First-principles data

| compound | symmetry | functional | mass per unit volume [g/cm³] | energy above the lowest-energy combination of other phases [meV atom⁻¹] | cohesion energy [eV/atom] | density of states at the Fermi energy [per eV per atom] |
|---|---|---|---|---|---|---|
| WTi4Si3 | I4/mcm | r²SCAN | 6.31 | 14 | 5.81 | 0.65 |